Calculated properties

[transition-state theory on optB88-vdW//r²SCAN+rVV10] amorphous Si3N4 with 4.3 NH2 and 4.3 NH per nm², reaction [C5H9O2]* + MoO2Cl2 → Cl* + [C5H9O2]MoO2Cl at a full inhibitor layer of pivalic acid (bound by tBuCOOH + NH2* → C5H9O2* + NH3; 3.4 per nm²), less one molecule per cell,, 1.16 nm² cell, gas at 10 Pa (remark: not checked against measurements; from a constrained structure, not a true saddle; its edge-sharing tetrahedra may be unusually reactive; one patch of a glass that a learned potential made; the slab has a lower form; with estimated vibrations): log10 of the rate constant of the reaction from the adsorbed state in s⁻¹ (400 °C) = 2.6
[transition-state theory on rev-vdW-DF2//r²SCAN+rVV10] clean W(110), reaction [C2H3O2]* + Hf(OtBu)4 → OtBu* + [C2H3O2]Hf(OtBu)3* (Hf(OtBu)4 = tetrakis(tert-butoxo)hafnium) at a full inhibitor layer of acetic acid (bound by AcOH → C2H3O2* + ½ H2; 7.4 per nm²), lateral cell area 1.48 nm², under 10 Pa of gas (remark: not checked against measurements; a surface atom is drawn up, over an unknown barrier; from a constrained structure, not a true saddle; with estimated vibrations): log10 of the rate constant of the reaction from the adsorbed state in s⁻¹ (250 °C) = -70.9
[transition-state theory on optB88-vdW//r²SCAN+rVV10] OH-terminated amorphous Al₂O₃ (7.2 OH nm⁻²), reaction O-H* + Mo(NtBu)2(NMe2)2 → O-Mo(NtBu)2(NMe2)* + HNMe2 (Mo(NtBu)2(NMe2)2 = bis(tert-butylimido)bis(dimethylamido)molybdenum) at a full inhibitor layer of ethanol (bound by EtOH + OH* → C2H5O* + H2O; 5.4 per nm²), less one molecule per cell,, lateral cell area 1.11 nm², under 10 Pa of gas (remark: not checked against measurements; crowded by its periodic images; from a constrained structure, not a true saddle; one patch of a glass that a learned potential made; the slab has a lower form; the top may be a constrained point on the way into the layer; with estimated vibrations): log10 of the rate constant of the reaction from the adsorbed state in s⁻¹ (250 °C) = -12.9
[transition-state theory on HSE06-D3(BJ)//r²SCAN+rVV10] (101) face of α-cristobalite (SiO₂) bearing 4.9 chlorine atoms per square nanometer, reaction BuSH → SBu* + H* (by S-H scission, opening one of the surface's Si-O bonds; BuSH = butanethiol), lateral cell area 1.63 nm², under 10 Pa of gas (remark: r2SCAN+rVV10 missed its lab check on sticking probabilities; a lower path may exist; with estimated vibrations): log10 of the rate constant of the reaction from the adsorbed state in s⁻¹ (250 °C) = -8.5
[transition-state theory on optB88-vdW//r²SCAN+rVV10] clean Ir(111), reaction aniline → C6H6N* + H* (by C-H scission), lateral cell area 1.02 nm², under 10 Pa of gas (remark: r2SCAN+rVV10 missed its lab check on sticking probabilities; with estimated vibrations): log10 of the rate constant of the reaction from the adsorbed state in s⁻¹ (250 °C) = 2.8
[transition-state theory on rev-vdW-DF2//r²SCAN+rVV10] clean Mo(110), reaction [C5H7O2]* + MoO2Br2 → Br* + [C5H7O2]MoO2Br* at a full inhibitor layer of acetylacetone (enol) (bound by Hacac → C5H7O2* + ½ H2; 3.3 per nm²), lateral cell area 1.54 nm², under 10 Pa of gas (remark: not checked against measurements; from a constrained structure, not a true saddle; the adsorbed precursor is ionized, so this holds only at about one per cell; the true top may be higher; with estimated vibrations): log10 of the rate constant of the reaction from the adsorbed state in s⁻¹ (400 °C) = 1.8
[transition-state theory on rev-vdW-DF2//r²SCAN+rVV10] bare Ru(0001), reaction [C8H10N]* + Ru(EtCp)2 → EtCp* + [C8H10N]Ru(EtCp)* (Ru(EtCp)2 = bis(ethylcyclopentadienyl)ruthenium) at a full inhibitor layer of N,N-dimethylaniline (bound by PhNMe2 → C8H10N* + ½ H2; 1.9 per nm²), 1.57 nm² cell, gas at 10 Pa (remark: not checked against measurements; a structure isn't fully relaxed; from a constrained structure, not a true saddle; with estimated vibrations): log10 of the rate constant of the reaction from the adsorbed state in s⁻¹ (250 °C) = -48.4
[transition-state theory on ωB97M-V//r²SCAN+rVV10] OH-terminated amorphous HfO₂ (6.7 OH nm⁻²), reaction HfCl4 → HfCl3* + Cl* at a full inhibitor layer of 3-hexyne (bound by hexyne + H* → C6H11*; 2.5 per nm²), lateral cell area 1.19 nm², under 10 Pa of gas (remark: not checked against measurements; a lower path may exist; from a constrained structure, not a true saddle; includes a rearrangement of the surface; one patch of a glass that a learned potential made; the top may be a constrained point on the way into the layer; with estimated vibrations): log10 of the rate constant of the reaction from the adsorbed state in s⁻¹ (250 °C) = -6.3
[transition-state theory on HSE06-D3(BJ)//r²SCAN+rVV10] AlN(0001), with NH2 on three in four of the top Al atoms and NH3 on the rest, reaction MoCl5 → MoCl4(NH)* + Cl* (in which its Mo-Cl bond parts, with what it took from the surface in brackets), 1.00 nm² cell, gas at 10 Pa (remark: r2SCAN+rVV10 missed its lab check on sticking probabilities; includes a surface proton's move; other bonds change too; the polar slab has an unscreened field; with estimated vibrations): log10 of the rate constant of the reaction from the adsorbed state in s⁻¹ (250 °C) = -2.3
[transition-state theory on optB88-vdW//r²SCAN+rVV10] clean Cu(111), reaction [C4H10N]* + Ru(EtCp)2 → EtCp* + [C4H10N]Ru(EtCp) (Ru(EtCp)2 = bis(ethylcyclopentadienyl)ruthenium) at a full inhibitor layer of butylamine (bound by BuNH2 → C4H10N* + ½ H2; 6.1 per nm²), less one molecule per cell,, lateral cell area 1.48 nm², under 10 Pa of gas (remark: not checked against measurements; a higher saddle may lie on the way; an inhibitor lifts off the surface, over an unknown barrier; from a constrained structure, not a true saddle; includes a rearrangement of the surface; the reference layer relaxed to a lower form; the top may be a constrained point on the way into the layer; with estimated vibrations): log10 of the rate constant of the reaction from the adsorbed state in s⁻¹ (250 °C) = -10.5
[transition-state theory on HSE06-D3(BJ)//r²SCAN+rVV10] hydroxylated m-ZrO₂(1̄11) with 4.5 × 10¹⁴ bridging OH/cm², reaction O-H* + Ru(EtCp)(NC4H4) → O-Ru(NC4H4)* + EtCpH (Ru(EtCp)(NC4H4) = (ethylcyclopentadienyl)(pyrrolyl)ruthenium), lateral cell area 1.33 nm², under 10 Pa of gas (remark: r2SCAN+rVV10 missed its lab check on sticking probabilities; a higher saddle may lie on the way; with estimated vibrations): log10 of the rate constant of the reaction from the adsorbed state in s⁻¹ (250 °C) = -6.4
[transition-state theory on optB88-vdW//r²SCAN+rVV10] clean TiN(100), reaction Mo(PhEt)2 → Mo(PhEt)* + PhEt* (Mo(PhEt)2 = bis(ethylbenzene)molybdenum) at a full inhibitor layer of butanal (bound by butanal → C4H7O* + ½ H2; 5.6 per nm²), lateral cell area 1.78 nm², under 10 Pa of gas (remark: not checked against measurements; a structure isn't fully relaxed; a surface atom is drawn up, over an unknown barrier; from a constrained structure, not a true saddle; its electronic state is in doubt; the inhibitors move aside, over an unknown barrier; with estimated vibrations): log10 of the rate constant of the reaction from the adsorbed state in s⁻¹ (250 °C) = -64.4